Calculated properties

1. MnNi2Pd8 in C2/m, No. 12: r2SCAN nearest neighbours (Ni–Pd) 2.60 Å, nearest neighbours (Mn–Pd) 2.68 Å
2. NaAgZrTe3 in P2_1/m, No. 11: r2SCAN + SOC valence spin splitting 0.00 meV, valence spin splitting coefficient α 0.00 eV Å, conduction spin splitting 0.00 meV, conduction spin splitting coefficient α 0.00 eV Å